Computed values

* B₂Co₃Ga₂ (Cmmm, no. 65): r2SCAN meta-GGA K0 204 GPa
* Ag₂GaGeLa (P4/nmm, no. 129): r2SCAN meta-GGA K0 85 GPa